First-principles data

dissociation step *COH → *OH + *C on the (10$\bar{1}$1) facet of Ru by rev-vdW-DF2 (remark: not checked against measurements) -> reaction energy E$_{rxn}$, non-interacting separate adsorbates -0.77 eV
clean (110) surface of molybdenum, reaction benzotriazole → C6H4N3* + H* (by C-H scission), 1.12 nm² periodic slab model by rev-vdW-DF2//r2SCAN+rVV10 (remark: not checked against measurements) -> ΔE, separated reactants → adsorbed products -3.85 eV